{"formula": "Bi4Ca4SrBa3S2", "sg": "Amm2, No. 38", "xc": "hybrid DFT (HSE06)", "calculated density [g cm⁻³]": 5.152, "avg. NN distance rNN [angstrom]": 3.027, "length of lattice vector a [angstrom]": 7.464, "b lattice parameter [angstrom]": 7.465, "c-axis length [angstrom]": 18.05, "average Sr nearest-neighbor distance [angstrom]": 3.005}
{"formula": "Zn3Pd2PtZr3", "sg": "P31m, No. 157", "case": "point defect In_{Pd}, 1 in 6", "xc": "PET-MAD-S 1.6 (machine-learned potential)", "ΔE_sub [eV]": 1.28}
{"formula": "Ga2ZnSr2 (010) surface", "sg": "C2/m, No. 12", "case": "7.1 Å film", "xc": "HSE12", "computed VBM–CBM gap [eV]": 0.00}
{"formula": "Cd4AsSe2I", "sg": "I-42m", "case": "(100) surface, 12.4 Å film", "xc": "DFT-LDA", "remark": "doubtful: it includes the strain energy of another functional's geometry", "E_surf [J m⁻²]": 0.45}
{"formula": "AgSrTeF (100) surface", "sg": "P4/nmm, No. 129", "case": "6.4 Å film", "xc": "GW (G0W0@r2SCAN)", "computed VBM–CBM gap [eV]": 2.09}
{"formula": "SnVNbTi", "sg": "F-43m, No. 216", "xc": "DFT (r2SCAN)", "remark": "doubtful", "length of lattice vector a [angstrom]": 6.521}
{"formula": "LiNbO3-type ULiO3", "xc": "DFT (PBEsol)", "net magnetization [μB/atom]": 0.20}
{"formula": "InGaNSb", "sg": "Pmn21", "case": "(100) surface, 5.7 Å film", "xc": "r2SCAN+SOC", "ionization potential [eV]": 5.11}
{"formula": "Cu4AgTi3", "sg": "Pmm2, No. 25", "case": "point defect V_{Cu}^{0} (next to 4 Ag, 6 Cu and 2 Ti), 32-atom cell", "xc": "optB86b-vdW", "DOS near EF (about ±0.4 eV) [states/eV per atom]": 0.875}
{"formula": "Ni3Pt2 (101) surface", "sg": "I4/mmm, No. 139", "case": "10.6 Å film", "xc": "DFT (PBEsol)", "net magnetization [μB/atom]": 0.55}
{"formula": "Ga3FeNb2 (10-10) surface", "sg": "P63/mmc, No. 194", "case": "8.7 Å film", "xc": "HISS", "DOS near EF (about ±0.2 eV) [states/eV per atom]": 0.286, "spin polarization ratio near the Fermi energy [%]": -5.54}
{"formula": "MgRhPdZn", "sg": "F-43m", "xc": "hybrid DFT (HSE06)", "computed VBM–CBM gap [eV]": 0.00}
{"formula": "In5AlGa6Zn4", "sg": "C2/m, No. 12", "xc": "DFT (r2SCAN)", "DOS near EF (about ±0.4 eV) [states/eV per atom]": 0.357}
{"formula": "Mg2CdZn2Te5", "sg": "P1", "case": "Hg substituting for Zn (site 1 of 2), 1 in 6", "xc": "hybrid DFT (HSE06)", "computed largest Eg near the Fermi energy [eV]": 1.973, "computed gap between the highest occupied and lowest unoccupied levels [eV]": 1.973}
{"formula": "IrRuLaP2", "sg": "P4/nmm, No. 129", "xc": "r2SCAN+SOC", "DOS near EF (about ±0.4 eV) [states/eV per atom]": 0.349}
{"formula": "In5FeHf", "sg": "Pmmm, No. 47", "case": "point defect V_{Hf}^{0}, 28-atom cell, from the pure elements", "xc": "DFT (r2SCAN)", "formation energy E_f [eV]": -0.08}
{"formula": "LaAl2Sn2", "sg": "Fmmm", "xc": "hybrid DFT (HSE06)", "DOS near EF (about ±0.4 eV) [states/eV per atom]": 0.576}
{"formula": "ZnSc2Ni", "sg": "P4/mmm", "xc": "vdW-DF-C09", "DOS near EF (about ±0.4 eV) [states/eV per atom]": 0.711}
{"formula": "Hg2Cd4S5Te", "sg": "C222, No. 21", "case": "point defect F_{i}^{0}, 24-atom cell, from the pure elements", "xc": "optB88-vdW", "remark": "doubtful: it includes the strain energy of another functional's geometry", "formation energy E_f [eV]": -1.89}
{"formula": "PtSeTe", "sg": "P21/m, No. 11", "xc": "DFT (PBEsol)", "shortest interatomic distance d_min [angstrom]": 2.542}
{"formula": "BiHg4Ba4K4Sb3", "sg": "P-43m, No. 215", "xc": "DD-r2SCANH", "remark": "doubtful: the k-points may have missed a band edge, or a crossing of bands", "computed VBM–CBM gap [eV]": 1.38}
{"formula": "La6RhSn2", "sg": "P-62m", "case": "(10-10) surface, 14.7 Å film", "xc": "BLYP", "DOS near EF (about ±0.2 eV) [states/eV per atom]": 1.151}
{"formula": "ordered MgSe0.5Te0.5", "sg": "R-3m, No. 166", "xc": "DFT-LDA", "frequency of the lowest Γ-point optical mode (negative values denote imaginary frequencies) [cm⁻¹]": 82.40}
{"formula": "zinc-blende beryllium polonide (110) surface", "sg": "F-43m, No. 216", "case": "6.2 Å film", "xc": "LAK", "EA [eV]": 3.63}
{"formula": "TaNb3Ru4", "sg": "P4/mmm", "case": "(110) surface, 10.7 Å film", "xc": "DFT (PBEsol)", "WF [eV]": 4.57}
{"formula": "MoNbTa4", "sg": "P4/mmm, No. 123", "xc": "DFT (PBEsol)", "DOS near EF (about ±0.4 eV) [states/eV per atom]": 1.132}
{"formula": "Ba2Ir3O8", "sg": "C2/m", "case": "neutral Ir interstitial, 26-atom cell, from the pure elements", "xc": "DFT (r2SCAN)", "formation energy E_f [eV]": 3.88}
{"formula": "CrRbSe2 (11-20) surface", "sg": "R3m, No. 160", "case": "3.8 Å film", "xc": "r2SCAN+SOC", "computed VBM–CBM gap [eV]": 0.00}
{"formula": "B4PAs2Sb", "sg": "R3m, No. 160", "xc": "HISS+SOC", "electron band mass [mₑ]": 0.29}
{"formula": "ScLu3Ge4", "sg": "Cm, No. 8", "xc": "DFT (r2SCAN)", "E_f [eV per atom]": -0.89}
{"formula": "Ir2RuY4", "sg": "R-3m, No. 166", "xc": "DFT (PBEsol)", "elastic modulus C33 [GPa]": 144.8, "elastic modulus C44 [GPa]": 55.69, "νH": 0.335, "isotropic aggregate VP [km/s]": 4.183, "transverse elastic wave velocity in the polycrystal [km/s]": 2.083, "ΘD (elastic) [K]": 249.5}
{"formula": "SnAlLiSe4", "sg": "Imma, No. 74", "xc": "hybrid DFT (HSE06)", "computed VBM–CBM gap [eV]": 1.03}